First-principles data

Q: What does PBE give for tetragonal FeCoNi(100) [I4mm] (5.0 Å thick layer)?
A: The DOS within ~0.2 eV of E_F is 1.278 states/eV per atom, the spin polarization near the Fermi level is -71.30 % and the largest local spin magnetic moment μ_spin is 2.887 μ_B.

Task: estimate the PBE result for MoReS3Se [Pm].
Answer: DOS within ~0.2 eV of E_F 0.459 states/eV per atom

Task: estimate the r2SCAN+SOC result for tetragonal WGeSi [I4mm].
Answer: DOS within ~0.2 eV of E_F 0.107 states/eV per atom

Q: What does PBE give for a (110)-oriented slab of CoAl (cobalt monoaluminide) (~8 Å thick, outermost Al replaced by Ti)?
A: The DOS within ~0.2 eV of E_F is 0.898 states/eV per atom.

Q: What does LDA give for tetragonal Fe₂CoPd(110) [P4/mmm] (3.9 Å thick layer)?
A: The DOS within ~0.2 eV of E_F is 0.947 states/eV per atom, the spin polarization near the Fermi level is -63.72 % and the largest local spin magnetic moment μ_spin is 2.857 μ_B.

Task: estimate the PBEsol result for tetragonal MoGeSi(110) [I4mm] (7.0 Å thick layer).
Answer: DOS within ~0.2 eV of E_F 0.718 states/eV per atom

Q: What does r2SCAN give for hcp technetium(10-10) (7.1 Å thick layer)?
A: The DOS within ~0.2 eV of E_F is 1.065 states/eV per atom.

Task: estimate the PBEsol result for orthorhombic SrCu₂O₃(100) [Pmmn] (6.0 Å thick layer).
Answer: DOS within ~0.2 eV of E_F 0.691 states/eV per atom

Task: estimate the WC result for a (110)-oriented slab of NiFe (~10 Å thick, outermost Fe replaced by Al).
Answer: DOS within ~0.2 eV of E_F 0.721 states/eV per atom and largest local spin magnetic moment μ_spin 2.529 μ_B

Task: estimate the PBE result for 1T-PtSSe (remark: doubtful).
Answer: DOS within ~0.2 eV of E_F 0.160 states/eV per atom

Task: estimate the r2SCAN result for trigonal MoGeC₂(11-20) [P3m1] (8.0 Å thick layer).
Answer: DOS within ~0.2 eV of E_F 0.290 states/eV per atom

Task: estimate the r2SCAN result for a (100) slab of permingeatite (Cu₃SbSe₄) (5.7 Å thick layer).
Answer: DOS within ~0.2 eV of E_F 0.518 states/eV per atom

Task: estimate the LDA (VWN) result for the (001) surface of Au2AgSn [Cmcm] (12.3 Å film) (remark: doubtful).
Answer: DOS within ~0.2 eV of E_F 0.315 states/eV per atom

Task: estimate the revPBE result for orthorhombic WMoN [Imma].
Answer: DOS within ~0.2 eV of E_F 0.503 states/eV per atom

Q: What does PBE give for a (110) slab of cubic FeAl (iron monoaluminide) [Pm-3m] (6.0 Å thick layer)?
A: The DOS within ~0.2 eV of E_F is 1.239 states/eV per atom, the spin polarization near the Fermi level is -68.62 % and the largest local spin magnetic moment μ_spin is 1.994 μ_B.

Task: estimate the PBE result for monoclinic Ta₂NbGe₃Si₃(001) [C2] (20.1 Å thick layer).
Answer: DOS within ~0.2 eV of E_F 0.582 states/eV per atom

Q: What does r2SCAN give for body-centered cubic elemental potassium(111) (21.4 Å thick layer)?
A: The DOS within ~0.2 eV of E_F is 0.830 states/eV per atom.

Task: estimate the PBE result for a (110) film of ReRh (about 10 Å thick ({100} on the underlying cubic axes), with Cu for the outermost Rh).
Answer: DOS within ~0.2 eV of E_F 1.165 states/eV per atom

Task: estimate the r2SCAN result for rhombohedral TiNbC₂(11-20) [R-3m] (7.7 Å thick layer).
Answer: DOS within ~0.2 eV of E_F 0.318 states/eV per atom

Q: What does PBEsol give for a (001)-oriented slab of PtCu₄ (parent-cubic {110} orientation, with a thickness of about 13 Å)?
A: The DOS within ~0.2 eV of E_F is 0.416 states/eV per atom.

Q: What does PBE+D4 give for EuGe2-type calcium disilicide [P-3m1]?
A: The DOS within ~0.2 eV of E_F is 0.189 states/eV per atom and the Fermi-surface average of v_F is 6.709 10⁵ m/s.

Task: estimate the AM05 result for orthorhombic PdNiSi₂(010) [Pmn2₁] (16.0 Å thick layer).
Answer: DOS within ~0.2 eV of E_F 0.380 states/eV per atom

Q: What does r2SCAN give for rhombohedral IrCu(11-20) [R-3m] (6.7 Å thick layer)?
A: The DOS within ~0.2 eV of E_F is 1.266 states/eV per atom.

Q: What does PBE give for orthorhombic TaNbN₂(010) [Pmc2₁] (11.5 Å thick layer)?
A: The DOS within ~0.2 eV of E_F is 0.420 states/eV per atom.

Task: estimate the PBE result for the (11-20) surface of FePd [R-3m] (4.0 Å film).
Answer: DOS within ~0.2 eV of E_F 0.926 states/eV per atom, spin polarization near the Fermi level -66.31 % and largest local spin magnetic moment μ_spin 2.956 μ_B

Q: What does PBE give for a (100) slab of tetragonal Ca₂CuO₂Cl₂ (CCOC) [I4/mmm] (7.7 Å thick layer)?
A: The DOS within ~0.2 eV of E_F is 0.347 states/eV per atom.

Q: What does LDA (VWN) give for tetragonal Th₂Ga(100) [I4/mcm] (11.2 Å thick layer) (remark: doubtful)?
A: The DOS within ~0.2 eV of E_F is 1.312 states/eV per atom.

Q: What does PBE give for orthorhombic Au₃In(100) [Pmmn] (4.7 Å thick layer)?
A: The DOS within ~0.2 eV of E_F is 0.314 states/eV per atom.

Q: What does PBEsol give for hexagonal WP (tungsten monophosphide) [P-6m2]?
A: The DOS within ~0.2 eV of E_F is 0.381 states/eV per atom and the Fermi-surface average of v_F is 6.848 10⁵ m/s.

Q: What does PBE give for L12 La₃In(111) (14.7 Å thick layer)?
A: The DOS within ~0.2 eV of E_F is 1.367 states/eV per atom.

Q: What does PBE give for NiAs-type chromium(II) telluride(10-10) (7.2 Å thick layer) (remark: doubtful)?
A: The DOS within ~0.2 eV of E_F is 0.320 states/eV per atom and the spin polarization near the Fermi level is 71.11 %.

Q: What does PBE+D2 give for a sheet of NbSSe [R3m] (2 layers)?
A: The DOS within ~0.2 eV of E_F is 0.893 states/eV per atom.